Computed values

Formula & Symmetry & System & Functional & Calculated smallest direct gap [eV] & measured \\
\hline
Cd$_{3}$Se$_{2}$Te & P3m1, no. 156 & (0001)-plane biaxial strain: +1% & r²SCAN & 0.595 & - \\
BaSrPb2O6 & Cmmm & - & HSE & 0.660 & - \\
Sc$_{2}$GaN$_{3}$ & P$\bar{3}$m1, no. 164 & (0001)-plane biaxial strain: +2.4% & PBEsol0 & 3.926 & - \\
HfZrS$_{2}$Se$_{2}$ & P$\bar{3}$m1, no. 164 & (0001)-plane biaxial strain: +2% & PBE+D3(BJ) & 1.025 & - \\
InGa$_{2}$AlAs$_{4}$ & Pm, no. 6 & - & HSE06@PBE & 1.289 & - \\
rutile SnO$_{2}$ & - & under uniaxial strain of +1.5% in the [001] direction, other dimensions fixed & HSE06@PBE & 2.125 & unstrained SnO2 (tetragonal, P42/mnm): band gap = 3.6 eV \\
K$_{6}$ZnTe$_{4}$ & P6$_{3}$mc, no. 186 & +2% biaxial strain in (0001), no Poisson relaxation & HSE06@PBE & 2.185 & - \\
GaB$_{3}$P$_{4}$ & P$\bar{4}$3m, no. 215 & - & GGA-PBEsol & 0.280 & - \\